Mo(110) (clean surface), surface Mo atom (bonded to 10 Mo, and to Si of the adsorbate; 0.1 Å above the adsorbate-free surface's top heavy atom) beside the adsorbed product of the step SiH3(NiPr2) → SiH3* + NiPr2*, adsorbate coverage of 0.89 per nm² by PBEsol ΔSCF on r2SCAN+rVV10 geometries (remark: its lab check passed, but had no case like this; the product may have lower forms) -> Mo 3d5/2 core-electron binding energy (CEBE) from E_F on a scale anchored to one measured line 227.65 eV, E_B(Mo 3d5/2) − E_B(substrate Mo 3d5/2) -0.24 eV